compound & space group & case & theory & remark & surface formation energy [J/m2] \\
\hline
half-Heusler LiZnAs(110) & - & 12.5 Å thin film & rev-vdW-DF2 & doubtful: it includes the strain energy of another functional's geometry & 0.65 \\
CuIn₂Se₃Cl(010) & Cm, No. 8 & 8.2 Å thin film & DFT (PBEsol) & - & 0.44 \\
V₃C₂(0001) & R3̄c, No. 167 & 9.1 Å thin film & rMS-RPBEl & doubtful: it includes the strain energy of another functional's geometry & 3.42 \\
Au₃Sn₂Sb(010) & C2/c, No. 15 & 8.5 Å thin film & hybrid DFT (HSE06) & doubtful: it includes the strain energy of another functional's geometry & 0.63 \\
ordered Hf₀.₈Zr₀.₂Fe(110) & P4/mmm, No. 123 & 8.8 Å thin film & MACE-MPA-0 (machine-learned potential) & - & 1.91 \\
SrIr2Si2 & I4/mmm & (100) surface, 16.4 Å film & DFT (LDA) & doubtful: it includes the strain energy of another functional's geometry & 1.93 \\
HfIr₂Zn(110) & Fm3̄m, No. 225 & 4.4 Å thin film & hybrid DFT (HSE06) & doubtful: it includes the strain energy of another functional's geometry & 2.17 \\
Cd₃Zn₂S₂Te₃(100) & Imm2, No. 44 & 4.3 Å thin film & DFT (PBEsol) & - & 0.27 \\
CaZnSi & P63/mmc & (11-20) surface, 6.3 Å film & r²SCAN+rVV10 & - & 1.45 \\
Sr₂Pt₂Sn(100) & C2/c, No. 15 & 9.8 Å thin film & hybrid DFT (HSE06) & doubtful: it includes the strain energy of another functional's geometry & 0.75 \\
Ti₆C₂N(001) & P4₂/mnm, No. 136 & 9.2 Å thin film & DFT (PBEsol) & - & 3.25 \\
FePt2Au & R-3m & (11-20) surface, 5.5 Å film & DFT (r2SCAN) & - & 1.80 \\
Ca₂Ni₃O₈(110) & C2/m, No. 12 & 5.0 Å thin film & DFT (r2SCAN) & - & 1.21 \\
LaCrS₃(001) & Pnma, No. 62 & 6.5 Å thin film & r²SCAN+rVV10 & - & 1.06 \\
MgSc₂Se(112̄0) & R3̄m, No. 166 & 9.0 Å thin film & DFT (LDA) & doubtful: it includes the strain energy of another functional's geometry & 1.07 \\
V₁₁Co(001) & Immm, No. 71 & 18.4 Å thin film & r²SCAN+rVV10 & - & 3.20 \\